{"compound": "AlGa2Ca4", "space_group": "R-3m, no. 166", "system": "(10-11)-oriented surface, 13.1 Å thin film", "method": "DFT-PBEsol", "density of states N(E) averaged over approximately E_F ± 0.2 eV [states/eV per atom]": 0.897}
{"compound": "Ni4Pd3Pt", "space_group": "I4/mmm, no. 139", "system": "(100)-oriented surface, 7.5 Å thin film", "method": "r2SCAN+rVV10", "density of states N(E) averaged over approximately E_F ± 0.2 eV [states/eV per atom]": 0.977, "spin polarisation near the Fermi level [%]": -68.51, "largest local magnetic moment (spin contribution) [Bohr magnetons]": 1.143}
{"compound": "Al11Co", "space_group": "P-3m1, no. 164", "system": "Co-site Ga (GaCo), 1/4 substitution", "method": "DFT-PBEsol", "remark": "doubtful", "substitutional energy [eV]": 0.99}
{"compound": "Ti3GeN2", "space_group": "P63/mmc", "system": "S substituting for N, 1 in 16", "method": "DFT-r2SCAN", "a [Å]": 3.031, "c-axis lattice parameter [Å]": 17.91, "⟨d_NN⟩ (dopant site, 6-fold coordination) [Å]": 2.311, "relative change in volume per atom [%]": 2.364}